First-principles data

formula & symmetry & theory & density of electronic states g(E) within roughly 0.2 eV on either side of the Fermi level [states/eV per atom] \\
\hline
Mg3AuCu2 & P-3m1 & rSCAN & 0.282 \\
TaNi₂Al₃ & #123 & MS2 & 0.380 \\